Formula  Case  Method  Remark  Isotropic ¹⁷O hyperfine coupling [MHz]  Principal ¹⁷O hyperfine value (smallest in size) [MHz]  Principal ¹⁷O hyperfine value (middle in size) [MHz]  Principal ¹⁷O hyperfine value (largest in size) [MHz]
amorphous In-Zn oxide (In:Zn = 1:2)  O atom (neighbours In at 2.10 Å (which has 4 O), Zn at 2.10 Å (4 O), In at 2.14 Å (5 O), In at 2.59 Å (5 O); 2.38 Å from the defect) at an O vacancy with one H 2.4 Å away (charge 0; as H on metal; the missing O was bonded to 2 In and 1 Zn; the metals nearest to the vacant site are In at 1.8 Å, Zn at 1.8 Å, In at 2.4 Å, In at 3.1 Å and Zn at 3.7 Å)  LAK on r²SCAN geometries  not checked against measurements; a learned potential made the glass; this form is never the stable one in HSE06  -47.1  -38.4  -38.7  -64.3
amorphous multicomponent oxide with In, Ga and Zn cations in a mole ratio of 1:3:2  O atom (neighbours Ga at 1.88 Å (which has 4 O), Ga at 1.90 Å (3 O), Ga at 1.91 Å (4 O); 1.79 Å from the defect) at an O vacancy (charge +1; the missing O was bonded to 3 Ga; nearest metals Ga at 2.1 Å, Ga at 2.5 Å, Ga at 2.6 Å, Zn at 2.7 Å and Ga at 3.5 Å)  LAK on r²SCAN geometries  not checked against measurements; a learned potential made the glass; this form is never the stable one in HSE06  -82.0  -70.0  -70.0  -104
amorphous multicomponent oxide with In, Ga and Zn cations in a mole ratio of 10:1:1  O atom (neighbours In at 2.05 Å (which has 3 O), In at 2.08 Å (5 O), In at 2.12 Å (5 O); 2.66 Å from the defect) at an O vacancy holding one H (charge 0; as H on metal; the missing O was bonded to 3 In and 1 Ga; nearest metals Ga at 1.8 Å, In at 2.3 Å, In at 2.5 Å, In at 2.8 Å and In at 3.5 Å)  LAK on r²SCAN geometries  not checked against measurements; a learned potential made the glass; it may ionize in a larger cell; this form is never the stable one in HSE06  -63.2  -49.7  -50.1  -89.8
amorphous InGaZnO4 with a low mass density of 5.24 g cm⁻³  O atom (neighbours Ga at 1.87 Å (which has 4 O), Ga at 1.87 Å (4 O), In at 2.20 Å (3 O); 3.92 Å from the defect) at an O vacancy holding one H (charge 0; as H on metal; the missing O was bonded to 1 In and 2 Zn; nearest metals Zn at 1.6 Å, Zn at 2.0 Å, In at 2.1 Å, Zn at 3.8 Å and In at 4.0 Å)  LAK on r²SCAN geometries  not checked against measurements; a learned potential made the glass; it may ionize in a larger cell; this form is never the stable one in HSE06  -114  -106  -107  -130
a-InGaO (In:Ga = 1:2)  O atom (neighbours Ga at 1.87 Å (which has 4 O), Ga at 1.92 Å (4 O), In at 2.13 Å (4 O); 4.08 Å from the defect) at an O vacancy holding one H (charge 0; as H on metal; the missing O was bonded to 4 In; nearest metals In at 2.0 Å, In at 2.3 Å, In at 2.4 Å, Ga at 3.4 Å and Ga at 3.6 Å)  LAK on r²SCAN geometries  not checked against measurements; a learned potential made the glass; it may ionize in a larger cell; this form is never the stable one in HSE06  -142  -137  -137  -152
a-InGaO (In:Ga = 1:5)  O atom (neighbours Ga at 1.87 Å (which has 5 O), Ga at 1.89 Å (4 O), In at 2.26 Å (6 O); 4.05 Å from the defect) at an O vacancy holding one H (charge 0; as H on metal; the missing O was bonded to 1 In and 2 Ga; nearest metals Ga at 1.9 Å, In at 2.2 Å, Ga at 2.3 Å, Ga at 3.1 Å and Ga at 3.5 Å)  r2SCAN meta-GGA  not checked against measurements; a learned potential made the glass; this form is never the stable one in HSE06  -52.7  -43.1  -43.3  -71.6
amorphous In-Ga-Zn oxide (In:Ga:Zn = 1:3:6)  O atom (neighbours Zn at 2.06 Å (which has 4 O), Zn at 2.08 Å (5 O), In at 2.11 Å (5 O), In at 2.14 Å (4 O); 2.78 Å from the defect) at an O vacancy holding one H (charge 0; as H on metal; the missing O was bonded to 3 In and 1 Zn; nearest metals Zn at 2.3 Å, In at 2.3 Å, In at 2.3 Å, In at 2.6 Å and In at 3.0 Å)  HSE06 on r²SCAN geometries  not checked against measurements; a learned potential made the glass; it may ionize in a larger cell; this form is never the stable one in HSE06  -71.7  -61.5  -62.1  -91.4
amorphous In-Ga-Zn oxide (In:Ga:Zn = 3:1:1)  O atom (neighbours In at 2.12 Å (which has 5 O), In at 2.21 Å (4 O), In at 2.23 Å (6 O), In at 2.24 Å (6 O); 2.43 Å from the defect) at an O vacancy with one H 3.0 Å away (charge 0; as H on metal; the missing O was bonded to 2 In, 1 Ga and 1 Zn; the metals nearest to the vacant site are In at 2.0 Å, In at 2.1 Å, In at 2.5 Å, Zn at 2.6 Å and Ga at 3.2 Å)  HSE06 on r²SCAN geometries  not checked against measurements; a learned potential made the glass; this form is never the stable one in HSE06  -61.3  -48.0  -48.1  -87.8